DFT results

formula; space group; system; functional; film thickness t between the outermost non-hydrogen atom centers [Å]; minimum interatomic distance excluding H atoms [Å]
diamond cubic Si(001) surface; #227; H-passivated thin film, t = 13.7 Å; DFT-PBE; 12.24; 2.354